{"formula": "CuPt-ordered InGaAs2", "sg": "R3m", "case": "Si substituting for Ga, under +0.8% of biaxial strain in the (0001) plane ({111} on the underlying cubic axes), 1 in 7", "xc": "DFT-PBE", "calculated gap between the highest occupied and lowest unoccupied levels [eV]": 0.000}
{"formula": "Mg2SiO4", "sg": "Fd-3m, no. 227", "case": "neutral V_Mg, 56-atom cell, μ_i = μ_i(pure element)", "xc": "DFT (LDA)", "remark": "doubtful: it includes the strain energy of another functional's geometry", "formation enthalpy [eV]": 8.3}
{"formula": "Sb6SSe2Te6", "sg": "Cm", "xc": "PBE+D3(BJ)", "calculated bandgap energy [eV]": 0.3}
{"formula": "cubic BaF2", "sg": "Fm-3m, no. 225", "case": "neutral V_Ba, 24-atom simulation cell, F-rich chemical potentials", "xc": "DFT-PBEsol", "formation enthalpy [eV]": 1.9}
{"formula": "WMo2ReSe8", "sg": "Pmm2, no. 25", "case": "neutral V_Se (next to 1 Mo and 2 W), 24 atoms per supercell", "xc": "GFN1-xTB (tight binding)", "remark": "doubtful: it relaxed to a cell whose proportions differ from the given one's by over 8%", "average DOS within approximately ±0.4 eV of the Fermi level [states/eV per atom]": 0.419}
{"formula": "WSSe", "sg": "R3m", "case": "sheet, 2 layers", "xc": "DFT (LDA)", "reciprocal of the direction-averaged inverse hole effective mass [m_0]": 1.042}
{"formula": "β-Ge3N4", "case": "neutral V_Ge, 28 atoms per supercell", "xc": "DFT-PBEsol", "M_tot per cell [Bohr magnetons]": 4}
{"formula": "Si2CGe(11-20)", "sg": "P3m1, no. 156", "case": "5.2 Å thick film", "xc": "PBEsol+D3(BJ)", "remark": "doubtful: it includes the strain energy of another functional's geometry", "surface formation energy [J m-2]": 1.0}